Li11Ni2N5 (Cm) / DFT-r2SCAN / mean atomic volume: 12 A^3/atom
intermetallic La3Al (#194) / DFT-r2SCAN / mean atomic volume: 31 A^3/atom
Cs2FeCrS4 (C2/m) / r2SCAN+rVV10 / magnetic moment per atom: 0.0 μ_B/atom
barium titanium fluoride (Ba3Ti4F18) (#146) / DFT-r2SCAN (remark: the magnetic order is undecided) / maximum atomic magnetic moment μ_max: 0.71 μB / spontaneous magnetization: 0.13 T
GdCrN6H12 (#148) / r2SCAN+rVV10 / mean atomic volume: 8 A^3/atom
RbFe2F7 (Pmc21) / r2SCAN+U / ΔH_f: -2.8 eV per atom
CsCl-type PdLu / DFT-PBE / compression modulus: 100 GPa
potassium platinum oxide (K4PtO2) (#166) / DFT-HSE06 / mean atomic volume: 22 A^3/atom